Task: estimate the HSE06-D3(BJ)//r2SCAN+rVV10 result for the reaction Zr(CH3)2* + 2 F* → ZrF2(CH3)2(g) at the added Zr atom (originally bonded to 6 F) on β-ZrF4(100) with one added ZrF4 unit (1.54 nm² cell) (remark: not checked against measurements).
Answer: desorption energy of the etching product 1.57 eV

Q: What does ωB97M-V//r2SCAN+rVV10 give for the reaction AlH3* → Al vacancy + AlH3(g) at a top Al atom (originally bonded to 5 F) on α-AlF3(01-12) at its fivefold site (1.92 nm² cell) (remark: not checked against measurements)?
A: The desorption energy of the etching product is 3.68 eV.

Q: What does r2SCAN+rVV10 give for the reaction Ni(CO)* + 2 Cl* → NiCl2(CO)(g) at the added Ni atom (originally bonded to 4 Cl) on (10-14) NiCl$_{2}$ with one additional NiCl$_{2}$ unit (simulation cell with a 1.44 nm² cross-section parallel to the surface) (remark: not checked against measurements; another spin state is close in energy)?
A: The desorption energy of the etching product is 1.77 eV.

Task: estimate the rev-vdW-DF2//r2SCAN+rVV10 result for the reaction Co(CH3)* + Cl* → CoCl(CH3)(g) at the added Co atom (originally bonded to 4 Cl) on (10-14) CoCl$_{2}$ with one additional CoCl$_{2}$ unit (simulation cell with a 1.49 nm² cross-section parallel to the surface) (remark: not checked against measurements; another spin state is close in energy; its electronic state is in doubt).
Answer: desorption energy of the etching product 1.40 eV